First-principles data

compound; case; method; remark; result
Si-I; Zn–Zn complex (Zn_Si–Zn_Si), charge 0, spin 1, about D3d symmetry, nucleus: Si with 4 Si at 2.36 Å, 4.42 Å from the atom with the most spin, mean of 6 alike; HSE06; "the ground state is unsure; probably depends on the cell's size; the isotropic part lacks core polarization"; "isotropic part of the ²⁹Si hyperfine tensor 0.82 MHz; axial component b of the ²⁹Si hyperfine tensor (A∥ = a + 2b) -0.22 MHz"
gaseous SH(NMe2); name: (dimethylamido)hydridosulfur; ωB97X-D3(BJ); -; "center–ligand internuclear distance R(S–H) 1.357 Å; S–N separation 1.686 Å; ∠H–S–N 101 deg"